crystal & space group & case & theory & remark & surface energy [J/m2] \\
\hline
(202̄1) As₃BNb₄ surface & P6₃/mmc, no. 194 & - & DFT (PBEsol) & - & 2.4 \\
(210) AgMg₂Rh surface & Fm3̄m, no. 225 & - & DFT (PBEsol) & - & 1.4 \\
PrCd3P3 & P63/mmc & (10-10) surface & r2SCAN meta-GGA & - & 0.6 \\
Ca2BiMnTe4 & Imma & (010) surface & r2SCAN meta-GGA & - & 0.3 \\
(211) Co₈Mn₃Si₅ surface & Pm3̄m, no. 221 & - & r2SCAN meta-GGA & - & 2.5 \\
(211) AlB₆MgY surface & Pmma, no. 51 & - & r2SCAN meta-GGA & - & 2.1 \\
(210) B₁₂Ti surface & Fm3̄m, no. 225 & - & r2SCAN meta-GGA & perhaps lowered by a distortion & 2.4 \\
(112) RhSi₃Sr surface & I4mm, no. 107 & - & r2SCAN meta-GGA & - & 1.1 \\
(112) Br₂ClI₃NbTl surface & Cc, no. 9 & - & r2SCAN+rVV10 & - & 0.2 \\
(201̄) ordered K₀.₅Na₀.₅Cu₃S₂ surface & Cm, no. 8 & - & r2SCAN+rVV10 & - & 0.6 \\
(112) ordered LiIn₀.₅Al₀.₅ surface & Pmma, no. 51 & - & r2SCAN meta-GGA & - & 0.7 \\
(021) C₃Si₄Sr₄ surface & P2₁, no. 4 & - & r2SCAN meta-GGA & may be polar & 0.6 \\
(111) chalcopyrite copper gallium telluride surface & - & - & r2SCAN+rVV10 & may be polar & 0.6 \\
Fe7Ga5Al19 & Pm & (210) surface, no spin & r2SCAN meta-GGA & may be polar & 1.6 \\
LaLu3Te6 & C2/m & (131) surface & r2SCAN meta-GGA & - & 0.4 \\
(100) GePtTe surface & P2₁3, no. 198 & - & r2SCAN+rVV10 & - & 1.1 \\
YNbB4 & P6/mmm & (0001) surface & r2SCAN meta-GGA & - & 2.8 \\
(001) NiPd₂Ti surface & Cmcm, no. 63 & spin-restricted & r2SCAN meta-GGA & - & 1.9 \\
(110) MnTa surface & Pm3̄m, no. 221 & spin-restricted & DFT (PBEsol) & - & 3.2 \\
(707̄1) Nb₆Zr surface & R3̄, no. 148 & - & r2SCAN meta-GGA & - & 2.3 \\
(101̄4) Be₄NbSc₃Si₄ surface & P3̄m1, no. 164 & - & r2SCAN meta-GGA & - & 1.7 \\
(110) ordered Cd₀.₅Zn₀.₅Br₂ surface & I4₁cd, no. 110 & - & r2SCAN+rVV10 & perhaps lowered by a distortion & 0.3 \\
(102) lanthanum oxytelluride surface & I4/mmm, no. 139 & - & r2SCAN+rVV10 & - & 0.9 \\
(101̄0) BGe₂Os₃Sc₃ surface & P6̄2m, no. 189 & - & r2SCAN meta-GGA & - & 2.1 \\
(202̄1) 1T-molybdenum disulfide surface & P3̄m1, no. 164 & - & r2SCAN+rVV10 & perhaps lowered by a distortion & 0.4 \\
(011̄8) AsBiSTe₂ surface & R3m, no. 160 & - & r2SCAN+rVV10 & - & 0.3 \\
(101̄1) LuO₁₉Ta₇ surface & P6̄c2, no. 188 & - & r2SCAN meta-GGA & - & 1.4 \\
PbPo & Fm-3m & (211) surface & r2SCAN+rVV10 & - & 0.5 \\
(112̄0) Mg₆Si₃Sn₂Sr₃ surface & P6₃/m, no. 176 & - & r2SCAN meta-GGA & may be polar & 0.8 \\
(010) ordered PbZr₀.₇₅Ti₀.₂₅O₃ surface & Pm, no. 6 & - & r2SCAN meta-GGA & - & 1.2 \\
(101̄1) Mg₄N₁₂P₆Te surface & R3m, no. 160 & - & r2SCAN meta-GGA & - & 1.6 \\
NaNbTe2 & P63/mmc & (0001) surface & r2SCAN meta-GGA & - & 0.5 \\